First-principles data

| formula | symmetry | case | method | calculated Eg [eV] | lab value |
|---|---|---|---|---|---|
| KI | - | slab cut parallel to the (001) plane, roughly 11 Å in thickness, outermost K sites occupied by Rb | HSE06@PBE | 4.80 | - |
| ordered Ge0.2Si0.8(100) | C2/m | hydrogen-terminated film, 11.3 Å thick | HSE06@PBE | 1.77 | Ge0.2Si0.8 (alloy, amorphous): optical gap 1.62 eV (film, hydrogenated (a-Si1-xGex:H), glow discharge) |